{"formula": "(100)-oriented orthorhombic SrCaZnP2 surface", "sg": "Cmc21", "case": "film thickness 8.2 Å", "xc": "r2SCAN", "EA [eV]": 2.55}
{"formula": "monoclinic ScOF", "sg": "P21/c", "case": "(010) surface, 7.7 Å film", "xc": "r2SCAN", "EA [eV]": 0.83}
{"formula": "(001)-oriented tetragonal ZnAs2 surface", "sg": "P43212", "case": "film thickness 4.8 Å", "xc": "r2SCAN", "EA [eV]": 3.52}
{"formula": "In5AsSb4", "sg": "I-4", "case": "(100) surface, 10.2 Å film", "xc": "HISS+SOC", "remark": "doubtful: the cells may differ in a second way, such as a distortion that only some of them made, so their differences needn't come from the stated change", "EA [eV]": 3.90}
{"formula": "RbScTe2", "sg": "R-3m", "case": "(11-20) surface, 6.4 Å film", "xc": "HISS", "EA [eV]": 2.67}
{"formula": "CdSiP2", "sg": "I-42d", "case": "(110) surface, 18.0 Å film", "xc": "HSE06", "EA [eV]": 4.13}
{"formula": "(010)-oriented orthorhombic CaMg2S3 surface", "sg": "Immm", "case": "film thickness 5.4 Å", "xc": "SCAN+rVV10", "EA [eV]": 1.81}
{"formula": "(100)-oriented tetragonal CsCuBr3 surface", "sg": "I4/mmm", "case": "film thickness 14.6 Å", "xc": "TM", "EA [eV]": 5.64}